{"compound": "ZrNi2Ge", "space_group": "P6_3/mmc", "method": "DFT-r2SCAN", "heat of formation [eV per atom]": -0.6}
{"compound": "GeF4", "space_group": "I-43m", "system": "at a pressure of 6 GPa", "method": "rVV10", "lowest zone-center optical phonon frequency (negative if imaginary) [cm-1]": 140.5}